Simulation summary

Task: estimate the DD-r2SCANH result for CsInSe2 in C2/c.
Answer: theoretical smallest direct gap 3.772 eV